Simulation summary

- Bi2AsSbSe3Te3, nanosheet: DFT (PBEsol) heat of formation -0.15 eV/atom
- Y2ScAl3N6 in Pmmm: PET-OMat-S (machine-learned potential) heat of formation -1.18 eV/atom
- Ga3AsP2 in No. 36: vdW-DF-cx (remark: doubtful: it includes the strain energy of another functional's geometry) heat of formation -0.35 eV/atom
- α-cristobalite SiO2 in No. 92: DFT (PBE) (remark: doubtful: it includes the strain energy of another functional's geometry) heat of formation -2.79 eV/atom [measured: formation enthalpy = -909 kJ/mol (α-cristobalite, 298 K)]
- CuSnO2 in No. 99: SevenNet-0 (machine-learned potential) (remark: doubtful: it includes the strain energy of another functional's geometry) heat of formation -0.89 eV/atom
- orthorhombic PdS2: rev-vdW-DF2 heat of formation -0.38 eV/atom [measured: formation enthalpy = -18.7 kcal/mol (298 K)]
- GaLiS2 in No. 31: AM05 (remark: doubtful: it includes the strain energy of another functional's geometry) heat of formation -0.89 eV/atom
- InKS2 in No. 166: PET-MAD-S 1.6 (machine-learned potential) heat of formation -1.17 eV/atom
- GeSb2S2Te2 in No. 160, nanosheet, layer number N = 1: r2SCAN+rVV10 heat of formation -0.08 eV/atom
- L10 PtZn in P4/mmm: PET-OMAD-S (machine-learned potential) heat of formation -0.57 eV/atom
- Ti4CN in C2/m: MACE-MPA-0 (machine-learned potential) heat of formation -0.99 eV/atom
- V2CrFe in P4/mmm: SevenNet-l3i5 (machine-learned potential) heat of formation -0.16 eV/atom
- LuScSi2O7 in C2: DFT (PBE) (remark: doubtful: it includes the strain energy of another functional's geometry) heat of formation -3.13 eV/atom
- PtPdS4 in P2/m, sheet, 1 layer: MACE-MPA-0 (machine-learned potential) (remark: doubtful: it includes the strain energy of another functional's geometry) heat of formation -0.24 eV/atom
- Mo2Se3Te, nanosheet: DFT (PBEsol) heat of formation -0.58 eV/atom
- NiIrGeSi in No. 26: PET-OMat-S (machine-learned potential) heat of formation -0.45 eV/atom
- pyrite PdSe2: DFT (LDA) heat of formation -0.30 eV/atom
- D022 Ga3Nb: WC (remark: doubtful: it includes the strain energy of another functional's geometry) heat of formation -0.34 eV/atom
- Sb2NbVO10 in No. 6: DFT (PBEsol) heat of formation -1.75 eV/atom
- Rb2Se3 in No. 36: DFT (PBEsol) heat of formation -0.80 eV/atom
- CuPtCo in No. 156: SevenNet-l3i5 (machine-learned potential) heat of formation 0.03 eV/atom
- Pb4Cs4Br11Cl in No. 6: PET-OMAD-S+D3(BJ) (machine-learned potential) heat of formation -1.54 eV/atom
- Sb2SeTe2 in No. 160: r2SCAN+D4 (remark: doubtful: it includes the strain energy of another functional's geometry) heat of formation -0.18 eV/atom
- Pt2NaSe3 in No. 186: PET-OMat-S (machine-learned potential) heat of formation -0.58 eV/atom
- InPtLa in No. 189: rev-vdW-DF2 (remark: doubtful: it includes the strain energy of another functional's geometry) heat of formation -0.96 eV/atom
- cubic SrF2 in No. 225: PET-MAD-S 1.6 (machine-learned potential) heat of formation -4.28 eV/atom [measured: formation enthalpy = -1216.3 kJ/mol, or -4.202 eV/atom (298 K)]
- Ti4C2TeSe3 in No. 38: DFT (LDA) (remark: doubtful: it includes the strain energy of another functional's geometry) heat of formation -0.60 eV/atom
- ZrGeO4 in No. 65: DFT (PBEsol) heat of formation -2.56 eV/atom
- orthorhombic SnCd2O4: DFT (r2SCAN) (remark: doubtful: it includes the strain energy of another functional's geometry) heat of formation -1.58 eV/atom
- MoPBr in No. 186: DFT (LDA) (remark: doubtful: it includes the strain energy of another functional's geometry) heat of formation -0.43 eV/atom
- Ti2HfN3 in No. 139: DFT (PBE) heat of formation -1.72 eV/atom
- 3R-MoSe2, nanosheet, layer number N = 1: DFT (LDA) heat of formation -0.63 eV/atom